Computed values

HSE06 hybrid DFT predicts that NiAuBi2 (space group P-3m1) (on the lattice of NiAuSn2) has a computed electronic band gap of 0.00 eV. r2SCAN meta-GGA predicts that tetragonal scheelite BiVO4 (space group I41/a) (-3% biaxial strain in the (110) plane) has a static relative permittivity of 54.5. In experiments on unstrained BiVO4 (monoclinic scheelite), the static permittivity is 68 (ceramic, at microwave frequency). DFT (PBEsol) gives BaVF6 (space group R-3m) a stiffness matrix element C44 of 13.31 GPa, a highest spin magnetic moment among all atomic sites of 0.824 Bohr magnetons, a polycrystalline Poisson's ratio ν (Hill average) of 0.349, a longitudinal sound velocity v_l (polycrystalline) of 4.259 km s⁻¹, an isotropic aggregate V_S of 2.051 km s⁻¹ and a Θ_D (elastic) of 285.7 K. r2SCAN meta-GGA predicts that MgHf2B6 (space group P6/mmm) has a crystallographic density D_x of 8.418 g cm⁻³, a mean nearest-neighbor separation of 2.035 Å, a lattice constant a of 5.410 Å, a cell parameter along the c axis of 3.473 Å and an average Hf-site bond length (12 nearest neighbors) of 2.503 Å. r²SCAN+rVV10 predicts that CsLiCdO2 (space group C2/m) has a mean atomic volume of 16.6 Å³ per atom. HSE06 hybrid DFT predicts that WMnFeAl (space group F-43m) (under biaxial strain of +1% in the (001) plane) has a strain energy per atom of 4.233 meV atom⁻¹ and a mean in-plane normal stress in the tension-positive convention of 5.508 GPa. vdW-DF2 gives Pt4AlGa3Ge4 (space group P-43m) a density of states within about 0.4 eV of the Fermi energy of 0.397 states/eV per atom. MACE-MPA-0 (machine-learned potential) predicts that Sn7C (space group Pm) (remark: without LO-TO splitting) has a highest-frequency Γ mode without LO–TO splitting of 446 cm^-1.